InBr₃, 2D form | hybrid DFT (HSE06) (remark: doubtful) | direction-averaged hole mass mh (harmonic mean) 0.930 m_e
C₁₀H₁₀F₆ClN₂P (space group C2/m), +3% shear strain between [100] and [010] | rVV10 (remark: doubtful) | direction-averaged hole mass mh (harmonic mean) 6.327 m_e
Mg2CdHgSe4 (space group I-42m) | DFT (PBEsol) | direction-averaged hole mass mh (harmonic mean) 0.266 m_e | VRH shear modulus G 14.65 GPa | Hill-averaged Young's modulus 40.01 GPa | elastic constant C11 62.24 GPa | elastic constant C12 44.96 GPa
B₂Al₃As₄Sb (space group Imm2) | DFT (r2SCAN) (remark: doubtful) | direction-averaged hole mass mh (harmonic mean) 0.345 m_e
Al₄ZrGeS₁₀ (space group Amm2), -0.5% biaxial strain in the (100) plane | DFT (PBEsol) | direction-averaged hole mass mh (harmonic mean) 0.522 m_e | E_strain 0.487 meV/atom | average in-plane stress (tensile positive) -0.662 GPa
C₁₆H₂₂N₂O₄S (space group P1), at 4 GPa | rVV10 | direction-averaged hole mass mh (harmonic mean) 0.799 m_e
anatase TiO₂ (space group I4₁/amd), +2.25% shear strain between [001] and [100] | DFT (r2SCAN) | direction-averaged hole mass mh (harmonic mean) 1.478 m_e | E_strain 0.946 meV/atom | shearing stress (τ) 1.183 GPa; vs observed: unstrained TiO2 (anatase, I41/amd): hole mass 0.8 m_e (298 K)
LiAlSe2 (space group Aem2) | DFT (PBEsol) (remark: doubtful) | direction-averaged hole mass mh (harmonic mean) 1.024 m_e